{"compound": "atomic H adsorbed on Ni/Si-terminated NiSi(111) precovered with 0.6 iPr-dad per nm²", "system": "1.54 nm² cell, iPr-dad: 1,4-diisopropyl-1,4-diazabutadiene", "method": "rev-vdW-DF2", "remark": "this method missed its lab check on clean surfaces", "ΔEf (vs. H2(g)) [eV]": -0.61}
{"compound": "Ti(CH3)Cl2 surface species on C54-TiSi2(131) with Si and Ti in the outermost layer (axis lengths a < b < c)", "method": "rev-vdW-DF2", "remark": "this method missed its lab check", "formation energy referenced to solid Ti and gas-phase CH4, HCl and H2 [eV]": -4.94}
{"compound": "Mo(CH3NCH2) on the (321) surface of molybdenum", "method": "RPBE//rev-vdW-DF2", "remark": "the same calculation in rev-vdW-DF2 missed its lab check", "formation energy referenced to solid Mo and gas-phase CH4, NH3 and H2 [eV]": 1.98}
{"compound": "H(ads) on Rh(111) with an existing CO coverage of 6.0 nm⁻²", "system": "supercell area of 1.01 nm²", "method": "rev-vdW-DF2", "remark": "this method missed its lab check on clean surfaces", "ΔEf (vs. H2(g)) [eV]": -0.50, "shift in adsorption energy vs. the clean surface (positive if weaker) [eV]": 0.01}
{"compound": "N on O's site in amorphous In2O3", "system": "at an O site originally bonded to In at 2.06 Å, In at 2.08 Å, In at 2.19 Å, In at 2.24 Å, Fermi level at the conduction band minimum, against ½N2 and ½O2", "method": "HISS", "remark": "a learned potential made the glass; not checked against measurements, and a related check on crystals missed; one site in one model", "energy of formation for charge state +1 [eV]": 6.15, "energy of formation for charge state -1 [eV]": 4.22}
{"compound": "SiI2CH2CHCH2/CoSi2(111) (Si-terminated)", "method": "RPBE//rev-vdW-DF2", "remark": "the same calculation in rev-vdW-DF2 missed its lab check", "reaction energy of formation from gaseous CH4, SiH4, HI and H2 [eV]": 1.85}
{"compound": "single N-for-O substitution in an amorphous oxide with cation composition In:Ga:Zn = 2:1:2", "system": "n-type limit (EF at the CBM), chemical potentials set by ½N2 and ½O2, original first shell of the O site: Zn at 1.97 Å, In at 2.04 and 2.09 Å", "method": "DD-PBE0", "remark": "a learned potential made the glass; not checked against measurements, and a related check on crystals missed; one site in one model", "energy of formation for charge state +1 [eV]": 5.81, "energy of formation for charge state -1 [eV]": 4.21}
{"compound": "CH2CH2I adsorbed on W(110)", "method": "optB88-vdW//rev-vdW-DF2", "remark": "the same calculation in rev-vdW-DF2 missed its lab check; some starts fell apart, so it may be short-lived", "ΔE_form with CH4, HI and H2 gases as the energy reference [eV]": 0.15}